Computed values

Within HSE06 + SOC, Al0.6875Ga0.3125As0.875P0.125/Ga0.8125Al0.1875As, (110) orientation, at the in-plane lattice constant of GaAs is found to have a conduction band lineup (Ga0.8125Al0.1875As measured from Al0.6875Ga0.3125As0.875P0.125) of -0.105 eV, a valence band lineup (Al0.6875Ga0.3125As0.875P0.125 measured from Ga0.8125Al0.1875As) of -0.334 eV, a calculated Eg(Al0.6875Ga0.3125As0.875P0.125) of 1.97 eV and a calculated Eg(Al0.1875Ga0.8125As) of 1.53 eV. a Hf3Pt electrode on a-Al2O3 was studied in r²SCAN (remark: a learned potential made the glass; this method failed a lab check: effective work function on HfO₂), where its Φm,eff equals 3.80 eV. In0.6875Al0.0625Ga0.25As/In0.5Al0.0625Ga0.4375As on InP(001) was studied in HSE06 + SOC, where its conduction band lineup (In0.5Al0.0625Ga0.4375As measured from In0.6875Al0.0625Ga0.25As) equals 0.0904 eV, its valence band lineup (In0.6875Al0.0625Ga0.25As measured from In0.5Al0.0625Ga0.4375As) equals 0.0717 eV, its calculated Eg(In0.6875Al0.0625Ga0.25As) equals 0.578 eV and its calculated Eg(In0.5Al0.0625Ga0.4375As) equals 0.740 eV. Within r²SCAN+rVV10, rhombohedral NaLuS2(10-14) with a cubic SrS(100) overlayer is found to have a work per unit area to separate the interface into two free surfaces of 0.432 J/m2, a shortest distance across the interface of 2.93 Å and an interface dipole potential of -0.758 eV. Within a dielectric-dependent hybrid + SOC, Na0.5K0.5TaO3/BiScO3, (001) orientation, at the in-plane lattice constant of BiScO3 (remark: this method failed a lab check: barrier for electrons) is found to have a conduction band lineup (BiScO3 measured from Na0.5K0.5TaO3) of 0.480 eV. cubic AlAs(110) with a cubic YSe(100) overlayer, coincidence cell 2 was studied in r²SCAN+rVV10, where its shortest distance across the interface equals 2.86 Å and its interface dipole potential equals -1.79 eV. Within r²SCAN+rVV10, rhombohedral LaAlO3(0001) with a cubic Ag(111) overlayer, coincidence cell 3 (remark: this method failed a lab check: work of separation) is found to have a work per unit area to separate the interface into two free surfaces of 0.561 J/m2. Within r²SCAN+rVV10, cubic PbSe(110) with a cubic ScPtSb(110) overlayer is found to have a work per unit area to separate the interface into two free surfaces of 1.62 J/m2, a shortest distance across the interface of 2.70 Å and an interface dipole potential of 0.376 eV. R-3m PtCoO2(11-20) on Fm-3m TaN(100) was studied in r²SCAN+rVV10, where its work per unit area to separate the interface into two free surfaces equals 3.02 J/m2, its shortest distance across the interface equals 2.01 Å and its contact potential difference Φ(PtCoO2) − Φ(TaN) equals 1.80 eV. Within r²SCAN+rVV10, monoclinic MoO2(10-1) with a monoclinic Pd7Se2(100) overlayer, coincidence cell 2 is found to have a work per unit area to separate the interface into two free surfaces of 1.19 J/m2, a shortest distance across the interface of 2.08 Å and a contact potential difference Φ(Pd7Se2) − Φ(MoO2) of 0.334 eV. Within r²SCAN+rVV10, tetragonal ZnIn2Te4(100) with a cubic ZnTe(110) overlayer is found to have a work per unit area to separate the interface into two free surfaces of 0.114 J/m2, a shortest distance across the interface of 2.93 Å and an interface dipole potential of 0.240 eV. tetragonal CuPN2(110) with a cubic Pt(111) overlayer was studied in r²SCAN+rVV10 with HSE06 band edges (remark: this method failed a lab check: a barrier's change between two metals on one substrate), where its electron Schottky barrier equals 2.08 eV and its hole Schottky barrier equals 1.21 eV. Within r²SCAN+rVV10, the Re3Se4Cl homobilayer is found to have an energy per unit area required to separate the layers of 0.350 J/m2, a shear stiffness Ks of 19.8 GPa/nm and a vertical distance between the layers' facing surface atoms of 0.201 Å. Within r²SCAN+rVV10 with HSE06 band edges, the orthorhombic Bi2TeO5(100)/tetragonal BaWO4(001) interface is found to have a valence band lineup (Bi2TeO5 measured from BaWO4) of 2.01 eV and a conduction band lineup (Bi2TeO5 measured from BaWO4) of -1.12 eV. orthorhombic Zn2SnO4(100) [spinel (110)] with an orthorhombic PtO2(010) overlayer was studied in r²SCAN+rVV10, where its work per unit area to separate the interface into two free surfaces equals 1.98 J/m2, its shortest distance across the interface equals 1.98 Å and its interface dipole potential equals 1.03 eV. Within r²SCAN+rVV10, rhombohedral RbDyS2(10-14) with a tetragonal Gd2BiO2(103) overlayer is found to have a shortest distance across the interface of 2.21 Å and an interface dipole potential of 1.29 eV.